{"compound": "W₂MoVTe₈", "space_group": "P3m1", "system": "point defect Sb_{Te} (site 3 of 8), on 1 of 24 sublattice sites", "method": "rVV10", "remark": "doubtful: the moment doesn't fit the electron count, so bands are partly filled on this k-mesh", "net spin moment of the cell [μB]": 2.875, "largest spin moment on one atom [μB]": 0.975}
{"compound": "Al2S3", "space_group": "C2/m", "system": "neutral Al vacancy (6-fold site), 60-atom cell", "method": "r²SCAN+rVV10", "net spin moment of the cell [μB]": 2.993, "largest spin moment on one atom [μB]": 0.335}